DFT results

formula & space group & system & functional & remark & result \\
\hline
MgAl & R-3m & In substituting for Al, 1 in 16 & optB88-vdW & - & near-Fermi-level density of states (DOS, window half-width ≈ 0.4 eV) 0.424 states/eV per atom \\
tetragonal YMo$_4$N$_5$ & P4/mmm & - & GGA-PBEsol & - & near-Fermi-level density of states (DOS, window half-width ≈ 0.4 eV) 0.609 states/eV per atom \\
GeScSbSe2Te2 & F222 & - & MS2 & - & near-Fermi-level density of states (DOS, window half-width ≈ 0.4 eV) 0.218 states/eV per atom \\
monoclinic ordered Pt$_2$Ge$_{0.25}$Si$_{0.75}$ & P2/m & - & GGA-PBEsol & - & near-Fermi-level density of states (DOS, window half-width ≈ 0.4 eV) 0.270 states/eV per atom \\
HfS$_{2}$TaTe$_{2}$ & - & neutral Te vacancy ($\mathrm{V_{Te}}$) in a sheet, 36-atom cell & GGA-PBE & doubtful & near-Fermi-level density of states (DOS, window half-width ≈ 0.4 eV) 0.416 states/eV per atom \\
Hf4WC5 & R-3m & neutral Hf vacancy (site 2 of 2), 30-atom cell & GGA-PBE & - & near-Fermi-level density of states (DOS, window half-width ≈ 0.4 eV) 0.373 states/eV per atom \\
monoclinic Hf$_4$Ti$_3$IrSi$_8$ & Pm & - & GGA-PBEsol & - & near-Fermi-level density of states (DOS, window half-width ≈ 0.4 eV) 0.446 states/eV per atom \\
HfZr2AlC4 & Pmmm & Nb substituting for Zr, 12.5% Nb & LAK & - & near-Fermi-level density of states (DOS, window half-width ≈ 0.4 eV) 0.311 states/eV per atom \\
monoclinic Na$_2$Au$_2$PbGe & Cm & - & optB86b-vdW & - & near-Fermi-level density of states (DOS, window half-width ≈ 0.4 eV) 0.288 states/eV per atom \\
GaAl3As4 & P2/m & - & GGA-PBE & - & near-Fermi-level density of states (DOS, window half-width ≈ 0.4 eV) 0.323 states/eV per atom \\
AlB2-type VB2 & P6/mmm & neutral V vacancy, 24-atom cell & r²SCAN & - & near-Fermi-level density of states (DOS, window half-width ≈ 0.4 eV) 0.306 states/eV per atom \\
monoclinic PtCu$_3$Sn$_4$ & P2/m & $\mathrm{Zn_{Cu}}$ (site 3 of 3), x_Zn = 8.33% & GGA-PBE & - & near-Fermi-level density of states (DOS, window half-width ≈ 0.4 eV) 0.375 states/eV per atom \\
hcp Ag & P63/mmc & - & GGA-PBE & - & near-Fermi-level density of states (DOS, window half-width ≈ 0.4 eV) 0.283 states/eV per atom \\
Ta2NbN3 & P-6 & - & GGA-PBE & doubtful & near-Fermi-level density of states (DOS, window half-width ≈ 0.4 eV) 0.124 states/eV per atom \\
Lu2Pd2In & P4/mbm & - & r²SCAN & - & near-Fermi-level density of states (DOS, window half-width ≈ 0.4 eV) 0.532 states/eV per atom \\
B2 TiFe & - & $\mathrm{V_{Ti}}^{0}$, 32-atom supercell & r²SCAN & - & near-Fermi-level density of states (DOS, window half-width ≈ 0.4 eV) 0.381 states/eV per atom \\
HfTi5C3N3 & Pm & - & GGA-PBEsol & - & near-Fermi-level density of states (DOS, window half-width ≈ 0.4 eV) 0.313 states/eV per atom \\
rhombohedral Zr$_2$MoRh$_3$ & R-3m & - & DFT-LDA & doubtful: the average over energy may be far from the value at the Fermi level itself, and can even change the other way & near-Fermi-level density of states (DOS, window half-width ≈ 0.4 eV) 0.934 states/eV per atom \\
GeSi3C3Sn & P3m1 & neutral C vacancy (site 1 of 3), 32-atom cell & GGA-PBEsol & - & near-Fermi-level density of states (DOS, window half-width ≈ 0.4 eV) 0.127 states/eV per atom \\
orthorhombic CoMg$_2$Zn$_2$O$_5$ & Imm2 & - & LAK & doubtful & near-Fermi-level density of states (DOS, window half-width ≈ 0.4 eV) 0.201 states/eV per atom; spin polarization P close to the Fermi level -99.83 % \\
SrRuO3 & Cmcm & - & GGA-PBE & - & near-Fermi-level density of states (DOS, window half-width ≈ 0.4 eV) 0.690 states/eV per atom \\
trigonal GeSSe & P3m1 & - & PBE+D3(BJ) & - & near-Fermi-level density of states (DOS, window half-width ≈ 0.4 eV) 0.230 states/eV per atom \\
rhombohedral Li$_2$MgMnPd$_4$ & R-3m & - & GGA-PBEsol & - & near-Fermi-level density of states (DOS, window half-width ≈ 0.4 eV) 0.266 states/eV per atom; spin polarization P close to the Fermi level -5.24 %; maximum site-projected spin moment 3.827 Bohr magnetons \\
LiMg2Ga & Fm-3m & - & r2SCAN+rVV10 & doubtful: the k-mesh, or the interpolation on it, may be too coarse & near-Fermi-level density of states (DOS, window half-width ≈ 0.4 eV) 0.175 states/eV per atom \\